{"formula": "Pd6Sb2Si", "sg": "P31m", "case": "As-for-Sb substitution, 1 in every 12 substituted", "xc": "r²SCAN", "lattice constant a [Å]": 6.911, "lattice constant c [Å]": 3.553, "mean distance from the doped site to its 9 nearest neighbours [Å]": 2.712, "change in volume per atom [%]": -0.708}
{"formula": "AgAsPbS3", "sg": "P21/c", "case": "(001) facet, film thickness 10.8 Å", "xc": "r²SCAN", "ionization potential [eV]": 5.61}
{"formula": "BGa2Mn2Y2", "sg": "C2/m", "xc": "r²SCAN", "elastic Debye temperature [K]": 402.6}
{"formula": "C5Ta2WZr2", "sg": "Cm", "case": "Ti-for-Zr substitution (site 2 of 2), 1 in every 6 substituted", "xc": "r²SCAN", "substitution energy [eV]": 0.19}
{"formula": "NbRh", "sg": "P4/mmm", "case": "Pd-for-Rh substitution, 25% Pd substitution", "xc": "r²SCAN", "density of states within about 0.4 eV of the Fermi level [states/eV per atom]": 0.789}
{"formula": "AgZr5", "sg": "P4/mmm", "case": "neutral Zr-on-Ag antisite, calculated in a cell of 24 atoms", "xc": "mBEEF", "density of states within about 0.4 eV of the Fermi level [states/eV per atom]": 1.225}
{"formula": "AuLa4Ru", "sg": "C2/c", "xc": "r2SCAN+SOC", "density of states within about 0.4 eV of the Fermi level [states/eV per atom]": 0.987}
{"formula": "C4HfMoZr2", "sg": "R3m", "case": "neutral Zr-on-Hf antisite, calculated in a cell of 32 atoms", "xc": "r²SCAN", "remark": "doubtful: the cells may differ in a second way, such as a distortion that only some of them made, so their differences needn't come from the stated change", "density of states within about 0.4 eV of the Fermi level [states/eV per atom]": 0.242}
{"formula": "Ag3MgZn3", "sg": "P63/m", "xc": "GGA-PBEsol", "formation energy [eV per atom]": -0.11}
{"formula": "NiO4Ta", "sg": "I41md", "xc": "PET-OMat-S (machine-learned potential)", "elastic constant C44 [GPa]": 54.74, "Poisson's ratio (Hill average)": 0.319, "longitudinal speed of sound in a polycrystal [km/s]": 5.337, "transverse speed of sound in a polycrystal [km/s]": 2.751, "elastic Debye temperature [K]": 409.9}
{"formula": "Pb3Sn2S2Te3", "sg": "Cm", "case": "(010) surface, 4.4 Å film", "xc": "HISS+SOC", "ionization potential [eV]": 5.11}
{"formula": "TaCo2Al", "sg": "Fm-3m", "case": "Sb substituting for Ta, 1 in 8", "xc": "GGA-PBEsol", "substitution energy [eV]": 1.46}
{"formula": "ordered Hf0.75Ti0.25Se2", "sg": "P2/m", "xc": "HSEsol", "calculated smallest direct gap [eV]": 0.790}
{"formula": "Y3Cu2Zn4", "sg": "C2/m", "case": "(001) surface, 7.6 Å film", "xc": "r²SCAN", "surface energy [J/m²]": 1.18}
{"formula": "Bi5Sn2Sr4", "sg": "P-1", "case": "neutral Bi vacancy (site 3 of 3), calculated in a cell of 33 atoms", "xc": "r2SCAN+SOC", "density of states within about 0.4 eV of the Fermi level [states/eV per atom]": 0.409}
{"formula": "RhZn7", "sg": "Fm-3m", "case": "Ir substituting for Rh, 1 in 4", "xc": "OFR2", "remark": "doubtful: it includes the strain energy of another functional's geometry", "substitution energy [eV]": 0.45}
{"formula": "In4Rh3", "sg": "R-3m", "case": "(10-11) facet, film thickness 11.5 Å", "xc": "SCAN+rVV10", "work function [eV]": 4.31}
{"formula": "V2W3N5", "sg": "P-6m2", "case": "Sn substituting for V, 1 in 8", "xc": "HSE", "remark": "doubtful: it includes the strain energy of another functional's geometry", "substitution energy [eV]": 5.95}
{"formula": "Au5Hf", "sg": "Cmmm", "case": "(100) facet, film thickness 13.0 Å", "xc": "r2SCAN+D3(BJ)", "surface energy [J/m²]": 1.46}
{"formula": "AlGaSn2Te2", "sg": "P2/m", "xc": "rVV10", "density [g/cm³]": 4.830, "mean distance to the nearest neighbour [Å]": 2.706, "lattice constant a [Å]": 7.592, "lattice constant b [Å]": 4.376, "lattice constant c [Å]": 12.46, "β of the conventional cell [°]": 101.7}
{"formula": "Br2O5Sb4", "sg": "P21/c", "case": "neutral Sb vacancy (3-fold site), 44-atom cell, μi = μi(pure element)", "xc": "HSE", "remark": "doubtful: it includes the strain energy of another functional's geometry", "formation energy [eV]": 4.36}
{"formula": "Al5InN6", "sg": "P3m1", "case": "C-for-N substitution (site 2 of 6), 5.56% C substitution", "xc": "GGA-PBEsol", "lattice constant a [Å]": 3.186, "lattice constant c [Å]": 15.46, "mean distance from the doped site to its 4 nearest neighbours [Å]": 1.955, "change in volume per atom [%]": 0.744}
{"formula": "MoS2Te2W", "sg": "P2/m", "xc": "HISS", "calculated band gap [eV]": 0.83}
{"formula": "SrLa2Ag2Al7", "sg": "C2/m", "case": "neutral H interstitial, 36-atom cell", "xc": "OFR2", "density of states within about 0.4 eV of the Fermi level [states/eV per atom]": 0.410}